Task: estimate the PET-MAD-S 1.6 (machine-learned potential) result for Cs2Te (P63/mmc).
Answer: bulk modulus 15 GPa

Q: What does PET-OMat-S (machine-learned potential) give for Pt3Pd3GeSi2 (P-62m)?
A: The shear modulus (Hill average) is 47.48 GPa, the Young's modulus (Hill average) is 130.9 GPa, the elastic constant C11 is 254.8 GPa, the elastic constant C12 is 183.1 GPa, the elastic constant C13 is 141.6 GPa and the elastic constant C33 is 205.9 GPa.